Simulation summary

## substitutional P on the Sc sublattice at the L12 Al3Sc Σ11[1-10](113) STGB, substitutional at the most compressed Sc site, one solute per 1.11 nm²
DFT (r2SCAN) results
remark: not checked against measurements; the solute relaxes over 1 Å off that site
impurity segregation energy with respect to a substitutional lattice site in bulk Al3Sc (negative if bound): -0.32 eV